{"formula": "MoWO4F4", "sg": "C2/m", "xc": "r2SCAN+rVV10", "energy of mixing from WO2F2 and MoO2F2 in the Cmcm structure [meV/atom]": 6.352}
{"formula": "MoW3O8F8", "sg": "Imm2", "xc": "hybrid DFT (HSE06)", "remark": "doubtful: it includes the strain energy of another functional's geometry", "energy of mixing from WO2F2 and MoO2F2 in the Cmcm structure [meV/atom]": 3.535}